First-principles data

Ga5P3Se3 (space group Pm), As_Se center (2-fold site), 1 of 9 replaced / MACE-MPA-0 (machine-learned potential) / substitution energy: 1.22 eV
Cu2HfS2Se(1 0 0) (space group C2/m), 9.2-Å-thick slab / HSE06 / E_vac − E_VBM: 5.36 eV
Mn3Fe2Si3 (space group P63/mcm) / optB88-vdW / DOS within ~0.4 eV of EF: 0.901 states/eV per atom / spin polarisation of the electronic states near the Fermi level: -32.61 % / highest spin magnetic moment among all atomic sites: 2.690 Bohr magnetons
Pd2NiAu (space group R-3m), (11-20) surface, 9.6 Å film / HISS / work function: 4.65 eV
PtGaAl4(1 1 0) (space group I41/amd), 10.5-Å-thick slab / HSE06 / work function: 4.52 eV
Mg4CdZnO6 (space group C2/m), Zn_Mg⁰ center (site 1 of 2), pure-element reservoirs, 24-atom supercell / HSE06 (remark: doubtful: it includes the strain energy of another functional's geometry) / defect formation enthalpy ΔHf: 2.82 eV
RhPd(11-20) (space group P3m1), 5.4-Å-thick slab / r2SCAN+SOC (remark: doubtful: it includes the strain energy of another functional's geometry) / γ_surf: 2.17 J m-2
CaMg6Y (space group P4/mmm) / PBEsol / DOS within ~0.4 eV of EF: 0.757 states/eV per atom
Mn2FeGa (space group F-43m), (110) surface, 8.0 Å film / PBEsol (remark: doubtful) / DOS within ~0.2 eV of EF: 0.955 states/eV per atom / spin polarisation of the electronic states near the Fermi level: 2.71 %
Nb2Co7, (001) film, thickness ≈ 12 Å, Cu substituted for the outermost Co / HSE06 / magnetic moment: 0.87 μ_B/atom
Sr2Ca2Mg (space group I4/mmm), (110) surface, 5.9 Å film / PBEsol / DOS within ~0.2 eV of EF: 1.218 states/eV per atom
AlIn5Ga2Te2Se6 (space group Pm) / PET-MAD-S 1.6+D3(BJ) (machine-learned potential) / atomic volume: 28.8 Å3/atom
AgSn4Sb5 (space group I4/mmm), Ge_Sn center (site 2 of 2), 1 of 20 replaced / SG4 (remark: doubtful: the cells may differ in a second way, such as a distortion that only some of them made, so their differences needn't come from the stated change) / DOS within ~0.4 eV of EF: 0.495 states/eV per atom
Nb5Mn (space group P4/mmm) / PBEsol (remark: without LO-TO splitting) / maximum zone-center phonon frequency (no LO-TO splitting): 258 cm^-1
Sc4Pt2AgZn (space group R-3m), neutral Sc-on-Pt antisite, 32-atom cell, from the pure elements / r2SCAN+SOC / defect formation enthalpy ΔHf: 3.57 eV
Sc2Sn5Ge (space group Amm2) / PBEsol / DOS within ~0.4 eV of EF: 0.508 states/eV per atom